First-principles data

Formula & Case & Method & Remark & Result \\
\hline
otherwise H-covered Si(001)-2×1 with rebonded SB steps & reaction CH3* + H* → CH4(g) (recombinative desorption) at two neighbouring rebonded atoms at a step's foot (Si-CH3 and Si-H), 4.73 nm² cell & transition-state theory on rev-vdW-DF2//r2SCAN+rVV10 & r2SCAN+rVV10 missed its lab check on barriers; a state with two lone dangling bonds may have a lower, spin-polarized form & log10 of the rate constant in s⁻¹ at 400 °C -7.6; log10 of the rate constant in s⁻¹ at 600 °C -2.8; log10 of the rate constant in s⁻¹ at 800 °C 0.2; log10 of the rate constant in s⁻¹ at 1000 °C 2.3 \\
Si$_{0.5}$Ge$_{0.5}$(100) (2×1) reconstruction with one H on each atom of the dimers & etch step (*Ge)2Ge(OH)2 + H2O(g) + H2O(g) → (*Ge)Ge(OH)3 + *GeH + H2O(g) (H2O breaking the Ge-Ge back bond, with a second H2O as the proton's relay; once the site has reacted with 1 H2O), 1.22 nm² surface cell & transition-state theory on rev-vdW-DF2//r2SCAN+rVV10 & r2SCAN+rVV10 missed its lab check on barriers; a lower path may exist; one random arrangement of the alloy & common logarithm of the elementary-step rate constant in s⁻¹ at 25 °C, referenced to the adsorbed state -21.3; common logarithm of the elementary-step rate constant in s⁻¹ at 250 °C, referenced to the adsorbed state -7.0; common logarithm of the elementary-step rate constant in s⁻¹ at 600 °C, referenced to the adsorbed state 0.6 \\